Calculations on ZnCdHg4Se2Te4 (C2) with DFT-r2SCAN yield a mixing enthalpy with respect to C2 CdHg2SeTe2 and C2 ZnHg2SeTe2 of 1.027 meV/atom.